Relaxed structures from a DFT study of CoCp2 adsorbed on TiN(111), with a full layer of O in the places of the next N

They can include metastable forms and reference structures, such as a clean host or a free molecule. Learned potentials proposed many of the starting structures, and made any amorphous part.

A slab (C10CoH10N36O24Ti48, net moment 0.2 μB), relaxed in r2SCAN+rVV10 with the first 48 atoms held:
129
Lattice="10.3475 0 0 -5.1737 8.9612 0 0 0 30" pbc="T T F"
O 1.725 0 5
O 6.898 0 5
O -0.862 1.494 5
O 4.311 1.494 5
O 1.725 2.987 5
O 6.898 2.987 5
O -0.862 4.481 5
O 4.311 4.481 5
O -3.449 5.974 5
O 1.725 5.974 5
O -0.862 7.468 5
O 4.311 7.468 5
Ti 3.449 0 5.95
Ti 8.623 0 5.95
Ti 0.862 1.494 5.95
Ti 6.036 1.494 5.95
Ti -1.725 2.987 5.95
Ti 3.449 2.987 5.95
Ti 0.862 4.481 5.95
Ti 6.036 4.481 5.95
Ti -1.725 5.974 5.95
Ti 3.449 5.974 5.95
Ti -4.311 7.468 5.95
Ti 0.862 7.468 5.95
N 0 0 7.17
N 5.174 0 7.17
N 2.587 1.494 7.17
N 7.761 1.494 7.17
N 0 2.987 7.17
N 5.174 2.987 7.17
N -2.587 4.481 7.17
N 2.587 4.481 7.17
N 0 5.974 7.17
N 5.174 5.974 7.17
N -2.587 7.468 7.17
N 2.587 7.468 7.17
Ti 1.725 0 8.389
Ti 6.898 0 8.389
Ti -0.862 1.494 8.389
Ti 4.311 1.494 8.389
Ti 1.725 2.987 8.389
Ti 6.898 2.987 8.389
Ti -0.862 4.481 8.389
Ti 4.311 4.481 8.389
Ti -3.449 5.974 8.389
Ti 1.725 5.974 8.389
Ti -0.862 7.468 8.389
Ti 4.311 7.468 8.389
N 3.451 0.001 9.612
N 8.622 0.002 9.611
N 0.862 1.496 9.61
N 6.036 1.494 9.61
N -1.724 2.989 9.612
N 3.449 2.988 9.611
N 0.863 4.482 9.612
N 6.037 4.481 9.609
N -1.722 5.975 9.61
N 3.449 5.975 9.608
N -4.31 7.47 9.609
N 0.863 7.469 9.612
Ti 0.001 0.003 10.822
Ti 5.176 0.003 10.829
Ti 2.586 1.495 10.825
Ti 7.759 1.496 10.825
Ti 0.001 2.988 10.829
Ti 5.175 2.988 10.824
Ti -2.585 4.485 10.826
Ti 2.59 4.484 10.826
Ti 0 5.976 10.829
Ti 5.173 5.976 10.82
Ti -2.585 7.466 10.823
Ti 2.59 7.467 10.825
N 1.727 0.006 12.058
N 6.896 0.003 12.063
N -0.859 1.498 12.061
N 4.314 1.494 12.062
N 1.724 2.989 12.064
N 6.901 2.985 12.06
N -0.862 4.483 12.066
N 4.31 4.482 12.053
N -3.443 5.976 12.053
N 1.723 5.977 12.063
N -0.862 7.47 12.065
N 4.31 7.471 12.051
Ti 3.455 0.006 13.299
Ti 8.628 0.016 13.28
Ti 0.865 1.501 13.312
Ti 6.04 1.509 13.312
Ti -1.722 3.002 13.301
Ti 3.454 2.992 13.284
Ti 0.872 4.492 13.3
Ti 6.034 4.495 13.26
Ti -1.718 5.985 13.303
Ti 3.457 5.983 13.278
Ti -4.313 7.471 13.259
Ti 0.874 7.477 13.303
O 5.174 0.002 14.246
O 2.584 1.491 14.246
O 7.759 1.495 14.246
O 0 2.985 14.246
O 5.173 2.993 14.247
O -0.001 5.975 14.248
O -5.172 8.957 14.242
O 2.597 4.482 14.255
O 7.754 4.484 14.254
O 5.173 5.977 14.25
O -2.595 7.467 14.253
O 2.597 7.468 14.254
H 3.923 4.485 16.127
H 3.931 7.61 16.109
H 6.616 4.476 16.215
H -3.723 7.619 16.202
C 4.527 4.434 17.022
C 4.533 7.675 17.003
C 5.953 4.429 17.068
C -4.388 7.678 17.053
Co 5.211 6.06 18.046
C 4.045 7.705 18.339
C 4.042 4.421 18.359
C 6.349 4.416 18.434
C -3.995 7.706 18.419
H 3.006 7.674 18.63
H 3.004 4.458 18.652
H 7.365 4.447 18.796
H -2.98 7.676 18.784
C 5.168 4.429 19.237
C 5.169 7.704 19.219
H 5.132 4.463 20.315
H 5.131 7.685 20.298

A slab (C10CoH10N36O24Ti48, net moment 0.2 μB), relaxed in r2SCAN+rVV10 with the first 48 atoms held:
129
Lattice="10.3475 0 0 -5.1737 8.9612 0 0 0 30" pbc="T T F"
O 1.725 0 5
O 6.898 0 5
O -0.862 1.494 5
O 4.311 1.494 5
O 1.725 2.987 5
O 6.898 2.987 5
O -0.862 4.481 5
O 4.311 4.481 5
O -3.449 5.974 5
O 1.725 5.974 5
O -0.862 7.468 5
O 4.311 7.468 5
Ti 3.449 0 5.95
Ti 8.623 0 5.95
Ti 0.862 1.494 5.95
Ti 6.036 1.494 5.95
Ti -1.725 2.987 5.95
Ti 3.449 2.987 5.95
Ti 0.862 4.481 5.95
Ti 6.036 4.481 5.95
Ti -1.725 5.974 5.95
Ti 3.449 5.974 5.95
Ti -4.311 7.468 5.95
Ti 0.862 7.468 5.95
N 0 0 7.17
N 5.174 0 7.17
N 2.587 1.494 7.17
N 7.761 1.494 7.17
N 0 2.987 7.17
N 5.174 2.987 7.17
N -2.587 4.481 7.17
N 2.587 4.481 7.17
N 0 5.974 7.17
N 5.174 5.974 7.17
N -2.587 7.468 7.17
N 2.587 7.468 7.17
Ti 1.725 0 8.389
Ti 6.898 0 8.389
Ti -0.862 1.494 8.389
Ti 4.311 1.494 8.389
Ti 1.725 2.987 8.389
Ti 6.898 2.987 8.389
Ti -0.862 4.481 8.389
Ti 4.311 4.481 8.389
Ti -3.449 5.974 8.389
Ti 1.725 5.974 8.389
Ti -0.862 7.468 8.389
Ti 4.311 7.468 8.389
N 3.45 0.001 9.61
N 8.623 0.001 9.611
N 0.862 1.493 9.609
N 6.037 1.495 9.612
N -1.725 2.988 9.61
N 3.451 2.988 9.61
N 0.863 4.482 9.607
N 6.037 4.482 9.611
N -1.725 5.976 9.611
N 3.451 5.976 9.611
N -4.312 7.468 9.612
N 0.863 7.47 9.612
Ti 5.173 0.003 10.826
Ti 10.345 0.002 10.825
Ti 2.587 1.496 10.823
Ti 7.763 1.494 10.828
Ti 0.002 2.99 10.823
Ti 5.177 2.99 10.826
Ti -2.587 4.481 10.825
Ti 2.586 4.482 10.823
Ti 0.001 5.974 10.82
Ti 5.175 5.974 10.829
Ti -2.586 7.471 10.827
Ti 2.589 7.469 10.825
N 1.726 2.99 12.05
N 6.9 0.002 12.064
N 4.315 1.491 12.061
N 9.482 1.492 12.058
N 6.896 2.989 12.065
N -0.864 4.483 12.055
N 4.316 4.485 12.06
N -3.45 5.975 12.064
N 1.727 5.978 12.056
N -0.862 7.471 12.059
N 4.312 7.471 12.065
N -3.446 8.958 12.06
Ti 3.451 0.017 13.311
Ti 8.629 0.006 13.307
Ti 0.867 1.505 13.262
Ti 6.041 1.507 13.308
Ti -1.716 2.992 13.284
Ti 3.454 2.998 13.265
Ti 0.87 4.482 13.272
Ti 6.046 4.488 13.309
Ti -1.719 5.986 13.288
Ti 3.455 5.979 13.296
Ti -4.308 7.48 13.305
Ti 0.865 7.477 13.29
O 2.584 1.496 14.242
O 7.762 1.493 14.248
O 5.169 2.988 14.25
O 0.002 5.97 14.238
O 5.173 5.973 14.248
O -2.584 7.468 14.244
O -0.002 8.959 14.244
O 0 0.006 14.252
O 0.001 2.99 14.252
O -2.577 4.48 14.253
O 2.583 4.48 14.255
O 2.582 7.46 14.252
H 0.653 1.694 16.221
H -0.864 4.464 16.161
H 2.982 3.024 16.277
H 1.482 5.761 16.257
C 1.208 1.953 17.109
C 2.448 2.659 17.14
C -0.373 4.806 17.059
C 0.876 5.497 17.111
Co 1.006 3.723 18.111
C 0.8 1.72 18.45
C -0.817 4.598 18.393
C 2.811 2.855 18.501
C 1.2 5.721 18.477
H -1.711 4.069 18.683
H -0.118 1.242 18.755
H 2.101 6.189 18.844
H 3.681 3.388 18.852
C 1.78 2.295 19.315
C 0.165 5.145 19.274
H 1.739 2.318 20.393
H 0.138 5.113 20.353
